Simulation summary

Compound; Space group; Method; Result
AlInScTe4; Imma; r2SCAN meta-GGA; mean distance from Al to its 4 nearest neighbours 2.661 Å
Al3VO6; Cm; r2SCAN meta-GGA; "mean distance from Al to its 4 nearest neighbours 1.867 Å; mean distance from V to its 4 nearest neighbours 1.917 Å"
Al3As4Ga4InSb4; Cm; r2SCAN meta-GGA; "mean distance from Al to its 4 nearest neighbours 2.590 Å; mean distance from In to its 4 nearest neighbours 2.688 Å"
Al5AsGaP5; P1; HSE06 hybrid DFT; mean distance from Al to its 4 nearest neighbours 2.386 Å
Al2InSb3; Cmc21; r2SCAN meta-GGA; mean distance from Al to its 4 nearest neighbours 2.677 Å
AlGaHgSe2Te2; C2; HSE06 hybrid DFT; mean distance from Al to its 4 nearest neighbours 2.519 Å
Al3GaIn6P10; Pm; DFT (PBEsol); "mean distance from Al to its 4 nearest neighbours 2.414 Å; mean distance from Ga to its 4 nearest neighbours 2.414 Å"